r²SCAN predicts that Sc4FeGe8 (Pmm2) has an average atomic basin volume of scandium from Bader analysis of 11.5 Å³, an average atomic basin volume of iron from Bader analysis of 13.9 Å³ and an average atomic basin volume of germanium from Bader analysis of 21.6 Å³.